Calculated properties

r²SCAN molecular dynamics predicts that a lattice As atom given an initial recoil energy in GaAs (F-43m) (bonded to 4 Ga, 144-atom cell at 0 K, kicked along [0.17 -1 0.01], 48° from pointing at a bonded neighbour, on a line that passes 1.6 Å from the Ga atom 4.4 Å ahead, one trajectory after a recoil of 15.7 eV) has a potential energy over the perfect crystal's (at 680.5 fs) of 10.27 eV. DD-PBE0 on HSE06 geometries predicts that the N-N pair (N_O–N_O) in bixbyite In2O3 (charge +1, spin 1/2, about C2 symmetry, nucleus: O with 4 In at 2.11 to 2.24 Å, 2.92 Å from the atom with the most spin, mean of 2 alike) has a quadrupole coupling eQVzz/h of ¹⁷O of 1.07 MHz and a net spin on the atom (in its Voronoi cell) of 0.005 electrons. ωB97M-V//r²SCAN+rVV10 gives the ligand transfer F* + SiCl4 → Cl* + SiFCl3, which hands Cl to a top Zr atom (originally bonded to 6 F) on β-ZrF4(-111) (1.80 nm² cell) (remark: r2SCAN+rVV10 missed its lab check on barriers) an activation barrier (from the adsorbed state) of 1.03 eV, a transition-state energy (relative to the separated reactants) of 0.47 eV, a reverse barrier (from the adsorbed products) of 1.12 eV and an overall barrier (largest rise from any state to a later one, desorption included) of 1.03 eV. PBE0-D3(BJ) on r²SCAN+rVV10 geometries gives one Kr atom in vitreous SiO2 (remark: not checked against measurements; a learned potential made the glass) a solution energy at the lowest site (from the free gas, negative if bound, median over 5 cells) of -0.31 eV. DFT (r2SCAN) predicts that an extra Zn atom in amorphous SiOₓ with x = 1.5 (charge +2, Fermi level at mid-gap, mean over cells' lowest sites) (remark: not checked against measurements; the glass is a bond-switching model) has a solution energy (against bulk Zn) of 3.79 eV and a solution energy (against a free Zn atom) of 2.32 eV. a collision-limit estimate on PBE0-D3(BJ) gives the gas-phase reaction Ni(CO)3(N2) → Ni(CO)3 + N2 (remark: not checked against measurements; at the collision or kT/h limit) a log10 of an upper bound on the high-pressure rate constant in s⁻¹ (200 °C) of 13.0, a log10 of an upper bound on the high-pressure rate constant in s⁻¹ (300 °C) of 13.1 and a log10 of an upper bound on the high-pressure rate constant in s⁻¹ (400 °C) of 13.1. B2GP-PLYP-D3(BJ)//ωB97X-D3(BJ) gives the gas-phase dissociative ionization e⁻ + GeMe2Br → GeMeBr⁺ + CH3 + 2 e⁻ (remark: not checked against measurements) a thermochemical threshold energy at 0 K of 10.31 eV. HSE06 on r²SCAN geometries gives an O atom (bonded to 2 In and 2 Zn; 3.93 Å from the defect) at interstitial H (charge -1; as a hydroxyl; nearest metals Ga at 2.2 Å, Zn at 2.2 Å, Ga at 2.5 Å, Zn at 2.6 Å and In at 3.1 Å) in a-InGaZnO (In:Ga:Zn = 4:2:3) (remark: such values missed their lab check; a learned potential made the glass; metals trap two of the electrons, and in HSE06 such forms are almost never as stable as charge +1; includes a lasting rearrangement of the glass) a quadrupole coupling C_Q of ¹⁷O of 2.90 MHz. ωB97M-V//ωB97X-D3(BJ) predicts that the gas-phase dissociation C2F5I⁺ → CF3CFI + F⁺ (parent molecule: pentafluoroiodoethane) (remark: not checked against measurements) has a dissociation energy at 0 K of 12.20 eV. transition-state theory on ωB97M-V//PBE0-D3(BJ) gives the gas-phase reaction AsMe3 + H2O → AsMe2(OH) + CH4 (remark: not checked against measurements; the barrier from the reactants' complex may be much higher) a log10 of the rate per molecule in s⁻¹ under 100 Pa of the co-reactant (200 °C) of -24.8, a log10 of the rate per molecule in s⁻¹ under 100 Pa of the co-reactant (300 °C) of -19.9 and a log10 of the rate per molecule in s⁻¹ under 100 Pa of the co-reactant (400 °C) of -16.4. ωB97M-V/C-PCM//B3LYP-D4 gives the aqueous oxidation of the Ge-Si bond of Ge(OH)2F-SiH3 (a cluster model of SiGe) by peracetic acid (3 further explicit waters, etchant at 1 mol/L, multistep oxidation) (remark: this method missed its lab check; in ωB97M-V/SMD it lies below a neighboring minimum, so is no barrier from that side) a Gibbs energy of the first transition state relative to the separated reactants (Ge-O forms and H transfer, 25 °C) of 41.3 kJ/mol. ωB97M-V/C-PCM//B3LYP-D4 predicts that the process HF + GeHF2(GeH3) → GeHF3 + GeH4 in the aqueous phase (undissociated molecules at 1 mol/L in pure water, no explicit solvent) (remark: checked against only a few measurements) has a Gibbs energy of reaction at 25 °C of -27.5 kJ/mol. ωB97M-V//ωB97X-D3(BJ) predicts that the gas-phase dissociation TaCl3(OH)⁺ → TaCl3⁺ + OH (remark: not checked against measurements) has a dissociation energy at 0 K of 5.72 eV. r²SCAN with semicore states gives an O atom (bonded to 1 In, 1 Ga and 1 Zn at 1.84 to 2.04 Å) in underdense amorphous InGaZnO4 of density 4.75 g/cm³ (defect-free, quenched sample 4) (remark: such values missed their lab check; a learned potential made the glass) a quadrupole coupling C_Q of ¹⁷O of 4.93 MHz. ωB97X-D3(BJ) gives an intermediate of the gas-phase oxidative addition Rh(C2H4)Cp + SiH2Cl2 → Rh(SiH2Cl)(C2H4)CpCl (singlet, with both the old and the new bonds, off the path) a Si-Cl distance (bond that the reaction breaks) of 2.10 Å, a Si-Cl Mayer bond order (bond that the reaction breaks) of 0.94, a Rh-Si distance (bond that the reaction forms) of 2.77 Å, a Rh-Si Mayer bond order (bond that the reaction forms) of 0.29, a Rh-Cl distance (bond that the reaction forms) of 2.41 Å and a Rh-Cl Mayer bond order (bond that the reaction forms) of 0.42. hybrid DFT (HSE06) predicts that a S atom occupying a F lattice site (S_F) in α-CaF2 (remark: a further charge may be stable; not checked against measurements) has a lowest stable charge of -1 e. DFT-PBEsol predicts that Rh6MgAs4 (P-6m2) (r2SCAN structure) has a product ρλ of resistivity and mean free path (constant mean free path, along a) of 20.8 ×10⁻¹⁶ Ω m², a product ρλ of resistivity and mean free path (constant mean free path, along c) of 20.4 ×10⁻¹⁶ Ω m² and a product ρλ of resistivity and mean free path (constant mean free path, from the conductivity's mean over directions) of 20.7 ×10⁻¹⁶ Ω m². hybrid DFT (HSE06) gives a La atom occupying a Si lattice site (La_Si) in zircon-type ZrSiO4 (with the pure elements as reservoirs) (remark: a hybrid suits this metal reservoir poorly; not checked against measurements) a formation energy with Fermi level in mid gap of 4.40 eV, a most stable charge with Fermi level in mid gap of -1 e, a formation energy with Fermi level at valence band top (charge +3) of 2.19 eV, a formation energy with Fermi level at valence band top (charge +2) of 2.82 eV, a formation energy with Fermi level at valence band top (charge +1) of 3.49 eV and a formation energy with Fermi level at valence band top (charge -1) of 7.63 eV. LAK on r²SCAN geometries predicts that an O atom (bonded to 1 Ga and 2 Zn; to 1 In, 1 Ga and 2 Zn without the defect; 3.85 Å from the defect) at an O vacancy holding two H (charge +2; as one H on metal and a hydroxyl; the missing O was bonded to 4 Zn; nearest metals Zn at 2.0 Å, Zn at 2.3 Å, Zn at 2.3 Å, Zn at 2.3 Å and Zn at 3.5 Å) in amorphous In-Ga-Zn oxide (In:Ga:Zn = 1:1:4) (remark: such values missed their lab check; a learned potential made the glass) has a quadrupole coupling C_Q of ¹⁷O of 2.12 MHz. r²SCAN+rVV10 gives charge-compensated In-doped tetragonal HfO2 (P42/nmc) with In on 18.8% of cation sites and vacancies on 4.69% of O sites (stress-free, one quasi-random Hf26In6O61 cell) (remark: not checked against measurements; the tetragonal cell is distorted, and is tetragonal only on average) a Hill bulk modulus of 225 GPa and a Hill shear modulus of 89 GPa. PBE0-D3(BJ) predicts that the gas-phase reaction Y(vinyl)Cl2 → YCl2 + vinyl has a Y-C distance to the leaving ligand in the reactant of 2.265 Å, a total Wiberg-Mayer bond order to the leaving ligand of 0.74, a relaxed force constant of the bond that breaks of 195 N/m, a Bader charge on the leaving ligand in the reactant of -0.61 e and an electronic dissociation energy to unrelaxed fragments of 367 kJ/mol. BEEF-vdW on rev-vdW-DF2 geometries predicts that an ordered monolayer of the thiol C12H26S (R-SH → RS* + ½ H2, R = dodecyl) on unmodified tantalum (110) (remark: this kind of calculation missed its lab check) has a packing density with the lowest energy per molecule (out of 3.72, 4.35 and 5.21) of 4.35 molecules/nm². r²SCAN+rVV10//rev-vdW-DF2 predicts that CH3 on RhAl(110) with mixed Al/Rh termination (1.01 nm² cell) (remark: not checked against measurements) has a mean adsorption energy per adsorbate (negative if bound) (9.9 per nm²) of -1.52 eV and a mean adsorption energy per adsorbate (negative if bound) (10.9 per nm²) of -1.35 eV. r²SCAN ΔSCF on r²SCAN+rVV10 geometries predicts that a Cl atom (bonded to Al; accepting 2 H bonds from O; one of 2 alike) of intact adsorbed AlMeCl2 on hydroxylated α-Al2O3(0001) termination with 15.3 μ-OH/nm² (coverage 0.73 per nm²) (remark: not checked against measurements) has a core-level Cl 2p3/2 binding-energy shift (relative to Cl bonded to Al in gaseous AlMeCl2) of -2.48 eV, an initial-state part of the Cl 2p3/2 shift (relative to Cl bonded to Al in gaseous AlMeCl2) of -1.50 eV and a final-state (screening) part of the Cl 2p3/2 shift (relative to Cl bonded to Al in gaseous AlMeCl2) of -0.98 eV. LAK gives Ga2Au2Sr (P4/nmm) (r2SCAN structure) a product ρλ of resistivity and mean free path (constant mean free path, along a) of 10.9 ×10⁻¹⁶ Ω m², a product ρλ of resistivity and mean free path (constant mean free path, along c) of 32.5 ×10⁻¹⁶ Ω m² and a product ρλ of resistivity and mean free path (constant mean free path, from the conductivity's mean over directions) of 14.0 ×10⁻¹⁶ Ω m². DFT (r2SCAN) gives a Ga atom (bonded to 5 O at 1.91 to 1.98 Å) in a-InGaZnO (In:Ga:Zn = 2:2:1) (defect-free, quenched sample 4) (remark: such values missed their lab check; a learned potential made the glass) a quadrupole coupling C_Q of ⁷¹Ga of -14.5 MHz and a field-gradient asymmetry η of 0.57. scalar-relativistic Hartree-Fock predicts that an isolated pair of neutral Br and Re atoms (lowest electronic state found, relative to the separate atoms) (remark: not checked against measurements; lacks spin-orbit coupling, which matters here) has an interaction energy (1.1 Å apart) of 140.6 eV, an interaction energy (1.2 Å apart) of 91.65 eV, an interaction energy (1.3 Å apart) of 60.27 eV, an interaction energy (1.4 Å apart) of 39.62 eV, an interaction energy (1.5 Å apart) of 25.55 eV and an interaction energy (1.6 Å apart) of 16.19 eV. rev-vdW-DF2//r²SCAN+rVV10 gives the reaction H(g) + H* → H2(g) (abstraction by a radical) at a surface Si atom on H-covered Si(001)-2×1, strained by −1.5% in its plane (2.29 nm² cell) (remark: not checked against measurements) a reaction energy (from the separated reactants to the separated products) of -1.27 eV, a reaction energy (from the separated reactants to the adsorbed products, before desorption) of -1.31 eV and a desorption energy of the gaseous product of 0.04 eV. harmonic transition-state theory on RPBE//rev-vdW-DF2 gives the reaction HfNBr* → HfN* + Br* on Hf/N-terminated HfN(100) (remark: the program warned about an electronic state) a log10 of the forward rate constant in s⁻¹ (200 °C) of 6.9, a log10 of the forward rate constant in s⁻¹ (300 °C) of 7.8, a log10 of the forward rate constant in s⁻¹ (400 °C) of 8.5 and a log10 of the backward rate constant in s⁻¹ (300 °C, per site at unit coverages) of 9.7. rev-vdW-DF2 predicts that CO adsorbed on Si-terminated tetragonal MoSi2(112) (remark: this method missed its lab check) has an adsorption energy (negative if bound) of -0.76 eV and a formation energy (against CH4(g), H2O(g) and H2(g)) of 1.99 eV. rev-vdW-DF2 predicts that SiH3OC(CH3)(CHC(CH3)(O)) adsorbed on Sc/Si-terminated ScSi(010) (axes c < a < b) (remark: this method missed its lab check; the program warned about an electronic state; a lower, chelated state may have been missed) has an adsorption energy (negative if bound) of -3.48 eV and a formation energy (against CH4(g), H2O(g), SiH4(g) and H2(g)) of 1.67 eV. r²SCAN ΔSCF gives the vacancy-Al pair (Vac_O–Al_Ge) in rutile GeO2 (P42/mnm) (charge -1, atom: O with 1 Al at 1.86 Å and 2 Ge at 1.87 to 1.89 Å, 1.9 Å from the defect) (remark: such values missed their lab check) a core-level O 1s binding-energy shift (relative to the perfect crystal) of -0.52 eV, an initial-state part of the O 1s shift (relative to the perfect crystal) of -0.64 eV and a final-state (screening) part of the O 1s shift (relative to the perfect crystal) of 0.12 eV.